DFT results

HSE06+D3(BJ) run on PtSe8SnZr2 (P3m1, trigonal), neutral Se-site vacancy (site 8 of 8), 36-atom supercell, referenced to the pure elements (remark: doubtful: it includes the strain energy of another functional's geometry) finished: formation energy = 2.68 eV
r2SCAN+rVV10 run on NiPtZn3(001) surface (C2/c, monoclinic), 6.4 Å thick layer finished: work function = 4.88 eV
SevenNet-l3i5 (machine-learned potential) run on Np2OS (P4/mmm, tetragonal) finished: bulk modulus = 116 GPa
r2SCAN-L run on Al2SeSn (I-42d, tetragonal) finished: formation energy = -0.29 eV per atom
PET-OMat-S (machine-learned potential) run on CeKSe4(100) surface (P4/nbm, tetragonal), 12.5 Å thick layer finished: surface energy = 0.42 J/m²
N12 run on AlAs3Ga2 (R3, rhombohedral), Ge at the Al position (site 1 of 2), 1-in-8 replacement (remark: doubtful) finished: net spin moment of the cell = 0.001 μB, largest spin moment on one atom = 0.000 μB
r²SCAN run on ordered Hf0.5Zr1.5TaN3 (Cm, monoclinic), Cl at the N position (next to 2 Hf, 2 Ta and 2 Zr), 1-in-18 replacement (remark: doubtful) finished: substitution energy = 4.89 eV
HSE06 run on Mg5Si3Sr2 (P4mm, tetragonal), neutral interstitial H atom, periodic cell with 30 atoms finished: density of states within about 0.4 eV of the Fermi level = 0.185 states/eV per atom